r2SCAN meta-GGA predicts that Nb5GaSi2 (I4/mcm) has a compression modulus of 194 GPa. r2SCAN+rVV10 gives Nb₃B₄ (Immm) a compression modulus of 287 GPa. r2SCAN meta-GGA predicts that HfTaNb (P4/nmm) has a compression modulus of 142 GPa. r2SCAN+rVV10 gives SrCuZnAs₂ (P3m1) (no spin) a compression modulus of 68 GPa. r2SCAN meta-GGA predicts that zinc metagermanate (ZnGeO₃) (C2/c) has a compression modulus of 103 GPa. r2SCAN meta-GGA gives Cr₆CN₂ (P3̄1m) a compression modulus of 171 GPa. r2SCAN+rVV10 gives BiP5 (Cmc21) a compression modulus of 28 GPa. r2SCAN+rVV10 gives Y₃PTe₃ (P2₁/m) a compression modulus of 47 GPa. r2SCAN meta-GGA predicts that KUVO₆ (P2₁/c) has a compression modulus of 36 GPa. r2SCAN meta-GGA predicts that LiMgIrAl (F4̄3m) has a compression modulus of 114 GPa. r2SCAN meta-GGA gives BeAl2O4 (Pnma) a compression modulus of 236 GPa. Experiment gives it a bulk modulus of 242 GPa (olivine, single crystal, 300 K, isothermal, K' fixed at 4, natural sample, high-pressure X-ray diffraction). r2SCAN meta-GGA predicts that KLaSiS₄ (P2₁) has a compression modulus of 22 GPa.